{"formula": "bare Ru(0001) vs. methylated a-SiO2 as a SiOCH model (2.8 nm⁻² Si-CH3, 1.4 nm⁻² OH)", "case": "initial uptake of bis(ethylcyclopentadienyl)ruthenium after the inhibitor butanoic acid (100 Pa; a full layer wherever it stays), gas-phase precursor at a pressure of 10 Pa", "xc": "transition-state theory on rev-vdW-DF2//r²SCAN+rVV10 (no better than guessing on published processes)", "remark": "this method missed its lab check on sticking probabilities; first steps on ideal surfaces, not a film's selectivity; one patch of a glass that a learned potential made; the slab may have a lower form; this approach missed its lab check on selectivity; uptake on Ru(0001) is rough", "log10 of the uptake rate on Ru(0001) over that on SiOCH (150 °C)": -22.2}